Crystal & Space group & Case & Theory & Remark & E$_{surf}$ [J m-2] & observed \\
\hline
Nb4V2C3N3 & C2/m & (100) surface, 13.7 Å film & PET-OMat-S (machine-learned potential) & - & 2.1 & - \\
NaCr$_{2}$S$_{4}$ & P2/m & (110) surface plane, 11.9-Å-thick slab & PBE & - & 0.3 & - \\
Zn3S2Se & Imm2 & (010) surface, 5.8 Å film & r2SCAN & - & 0.6 & - \\
GaPO$_{4}$ & I$\bar{4}$ & (100) surface plane, 9.9-Å-thick slab & PW91 & doubtful: it includes the strain energy of another functional's geometry & 0.8 & - \\
CuSn$_{4}$ & Ccce & (110) surface plane, 8.3-Å-thick slab & MACE-MPA-0 (machine-learned potential) & - & 0.4 & - \\
fluorite-type AuIn$_{2}$ & - & (111) surface plane, 3.8-Å-thick slab & PBEsol & - & 0.6 & - \\
D019 WCo$_{3}$ & P6$_{3}$/mmc & (0001) surface plane, 4.1-Å-thick slab & EAM (force field) & - & 1.8 & - \\
MoFeCuMg & P4mm & (110) surface plane, 5.6-Å-thick slab & PBEsol & - & 1.9 & - \\
Ag$_{2}$S & Cmcm & (100) surface plane, 6.9-Å-thick slab & SevenNet-0 (machine-learned potential) & - & 0.2 & - \\
PdSeS & P2$_{1}$/c & (010) surface plane, 8.6-Å-thick slab & PBEsol & - & 0.6 & - \\
FeCo$_{2}$Ni$_{4}$ & R$\bar{3}$m & (11$\bar{2}$0) surface plane, 6.1-Å-thick slab & EAM (force field) & - & 2.1 & - \\
Pb & Fm$\bar{3}$m & (001) surface plane, 7.4-Å-thick slab & WC & doubtful: it includes the strain energy of another functional's geometry & 0.5 & Pb (fcc, Fm-3m): mean surface energy = 0.61 J/m² (value for 0 K) \\